| Crystal | Symmetry | Case | Method | Remark | Computed band-gap energy [eV] |
|---|---|---|---|---|---|
| Pd8Ta | I4/mmm, no. 139 | (100) surface, film 12.4 angstroms in thickness | HSE06 hybrid DFT | - | 0.00 |
| AsGa2InSb2 | Cm, no. 8 | - | HSEsol | - | 0.25 |
| AlInO3 | - | (100) film, ~10 Å thick, indexed on the ordered crystal's axes, outermost O replaced by Se | HISS | - | 2.52 |
| CaMnSb2 | P4/nmm, no. 129 | (101) surface, film 11.9 angstroms in thickness | HSE06 hybrid DFT | not the ground state | 0.00 |